* Cu adatom on Cu(100): r2SCAN+rVV10 (remark: this method missed its lab check on metal adatoms) adsorption energy referenced to the isolated gas-phase atom (negative if bound) -3.412 eV